Computed values

Q: What does harmonic transition-state theory on RPBE//rev-vdW-DF2 give for the dissociation of AlCl3* into AlCl2* and Cl* on the Al-terminated RuAl(100) surface precovered with 14.9 Al atoms/nm² (1.07 nm² of surface per periodic cell) (remark: the layer is metastable; may be too fast, as any rise to the separated fragments isn't counted)?
A: The log10 k_fwd (s⁻¹) at 200 °C is 10.1, the log10 k_fwd (s⁻¹) at 300 °C is 10.6, the log10 k_fwd (s⁻¹) at 400 °C is 11.0 and the log10 of the probability of reaction per surface impingement from the gas at 300 °C is -0.1.

Task: estimate the harmonic transition-state theory on rev-vdW-DF2 result for the reaction Si2H6* → SiH3SiH2* + H* on Si-terminated CoSi2(111) precovered with 1.8 PF3 per nm² (1.12 nm² cell) (remark: this method missed its lab check on clean surfaces' barriers; the barrier may be far too high, as the top wasn't joined to the reactant; no saddle, as the path falls straight to the products).
Answer: log10 k_fwd (s⁻¹) at 200 °C 8.5, log10 k_fwd (s⁻¹) at 300 °C 9.1 and log10 k_fwd (s⁻¹) at 400 °C 9.5

Q: What does harmonic transition-state theory on r²SCAN+rVV10//rev-vdW-DF2 give for the reaction Ru(PhEt)(chd)* → Ru(chd)* + PhEt* on Ru(0001) precovered with 7.5 CO per nm² (1.59 nm² cell, PhEt: ethylbenzene, chd: 1,3-cyclohexadiene) (remark: the same calculation in rev-vdW-DF2 missed its lab check on clean surfaces' barriers; DFT didn't follow the whole path; the saddle is mainly another motion than the bond's breaking; may be too fast, as any rise to the separated fragments isn't counted)?
A: The log10 k_fwd (s⁻¹) at 200 °C is 0.9, the log10 k_fwd (s⁻¹) at 300 °C is 2.9 and the log10 k_fwd (s⁻¹) at 400 °C is 4.3.

Task: estimate the harmonic transition-state theory on optB88-vdW//rev-vdW-DF2 result for the reaction Ni(CH2CHCH2)(Cp)* → Ni(CH2CHCH2)* + (Cp)* on Ni/Si-terminated NiSi(111) precovered with 5.2 Cl per nm² (1.16 nm² of surface per periodic cell) (remark: the same calculation in rev-vdW-DF2 missed its lab check on clean surfaces' barriers; the saddle has no imaginary mode on a rigid slab; the layer rearranges into a higher form than its reference, and a lower one may exist; the search may have missed a lower arrangement of the layer; DFT didn't follow the whole path; may be too fast, as any rise to the separated fragments isn't counted).
Answer: log10 k_fwd (s⁻¹) at 200 °C 3.2, log10 k_fwd (s⁻¹) at 300 °C 4.5, log10 k_fwd (s⁻¹) at 400 °C 5.5 and log10 γ (reaction probability per gas-phase collision with the surface, no blocking by the layer, 300 °C) -5.3

Q: What does harmonic transition-state theory on r²SCAN+rVV10//rev-vdW-DF2 give for the elementary step HCHO* → CH2* + O* on EtCp-covered Rh(111) (1.9 EtCp nm⁻²) (1.57 nm² of surface per periodic cell) (remark: the same calculation in rev-vdW-DF2 missed its lab check on clean surfaces' barriers; the slab's lower magnetic state isn't used)?
A: The log10 k_fwd (s⁻¹) at 200 °C is 1.4, the log10 k_fwd (s⁻¹) at 300 °C is 3.5, the log10 k_fwd (s⁻¹) at 400 °C is 4.9 and the log10 of the reverse rate constant in s⁻¹ at 300 °C, per site at unit coverages is 0.8.

Q: What does harmonic transition-state theory on RPBE//rev-vdW-DF2 give for the reaction MoO2(acac)2* → MoO2(acac)* + acac* on Mo(110) precovered with 1.7 acac per nm² (1.75 nm² cell, acac: acetylacetonate) (remark: the layer rearranges into a higher form than its reference, and a lower one may exist; the search may have missed a lower arrangement of the layer; may be too fast, as any rise to the separated fragments isn't counted)?
A: The log10 k_fwd (s⁻¹) at 200 °C is 3.7, the log10 k_fwd (s⁻¹) at 300 °C is 5.4, the log10 k_fwd (s⁻¹) at 400 °C is 6.5 and the log10 γ (reaction probability per gas-phase collision with the surface, no blocking by the layer, 300 °C) is -6.8.

Q: What does harmonic transition-state theory on optB88-vdW//rev-vdW-DF2 give for the reaction Cu(cyclo[CCH2CH2CHCHCH2CH2CH])* → Cu* + cyclo[CCH2CH2CHCHCH2CH2CH]* on Al/Cu-terminated θ-CuAl2(101) (remark: the same calculation in rev-vdW-DF2 missed its lab check on barriers; the saddle has no imaginary mode on a rigid slab; the saddle is mainly another motion than the bond's breaking)?
A: The log10 k_fwd (s⁻¹) at 200 °C is 9.7, the log10 k_fwd (s⁻¹) at 300 °C is 10.1, the log10 k_fwd (s⁻¹) at 400 °C is 10.3 and the log10 of the reverse rate constant in s⁻¹ at 300 °C, per site at unit coverages is 8.8.

Task: estimate the harmonic transition-state theory on r²SCAN+rVV10//rev-vdW-DF2 result for the reaction Zr(C2H5)Cp2Cl* → ZrCp2Cl* + C2H5* on Al-terminated D023-ZrAl3(110) (remark: the same calculation in rev-vdW-DF2 missed its lab check on barriers).
Answer: log10 k_fwd (s⁻¹) at 200 °C 8.7, log10 k_fwd (s⁻¹) at 300 °C 9.3, log10 k_fwd (s⁻¹) at 400 °C 9.7 and log10 of the reverse rate constant in s⁻¹ at 300 °C, per site at unit coverages 3.2

Task: estimate the harmonic transition-state theory on RPBE//rev-vdW-DF2 result for the reaction Ir(EtCp)(chd)* → Ir(cyclo[CH2CHCHCHCHCH])(EtCp)* + H* on Ir(100) (chd: 1,3-cyclohexadiene) (remark: an adsorbed state has a lower form, perhaps behind a barrier).
Answer: log10 k_fwd (s⁻¹) at 200 °C 6.3, log10 k_fwd (s⁻¹) at 300 °C 7.4 and log10 k_fwd (s⁻¹) at 400 °C 8.2

Task: estimate the harmonic transition-state theory on rev-vdW-DF2 result for the reaction acac* + CH3CH2OH* → Hacac* + CH3CH2O* on Cu(111) (Hacac: acetylacetone (enol), acac: acetylacetonate) (remark: this method missed its lab check on barriers; a lower minimum lies just before the saddle).
Answer: log10 of the site-normalized forward rate constant in s⁻¹ at unit coverages, 200 °C 11.7, log10 of the site-normalized forward rate constant in s⁻¹ at unit coverages, 300 °C 11.7 and log10 of the site-normalized forward rate constant in s⁻¹ at unit coverages, 400 °C 11.6

Task: estimate the harmonic transition-state theory on optB88-vdW//rev-vdW-DF2 result for the elementary step Al(CH3)ClI* → Al(CH3)Cl* + I* on the Al/Cu-terminated η2-CuAl(001) surface, with cell axes ordered b < c < a (remark: the same calculation in rev-vdW-DF2 missed its lab check on barriers).
Answer: log10 k_fwd (s⁻¹) at 200 °C 8.4, log10 k_fwd (s⁻¹) at 300 °C 9.2, log10 k_fwd (s⁻¹) at 400 °C 9.7, log10 of the reverse rate constant in s⁻¹ at 300 °C, per site at unit coverages 8.8 and log10 of the probability of reaction per surface impingement from the gas at 300 °C 0.0

Task: estimate the harmonic transition-state theory on r²SCAN+rVV10//rev-vdW-DF2 result for CH3C(O)O* + O* → CH2C(O)O* + OH* on Pt(111) (remark: the same calculation in rev-vdW-DF2 missed its lab check on barriers).
Answer: log10 of the site-normalized forward rate constant in s⁻¹ at unit coverages, 200 °C -6.6, log10 of the site-normalized forward rate constant in s⁻¹ at unit coverages, 300 °C -3.3, log10 of the site-normalized forward rate constant in s⁻¹ at unit coverages, 400 °C -1.0 and log10 of the reverse rate constant in s⁻¹ at 300 °C, per site at unit coverages 2.2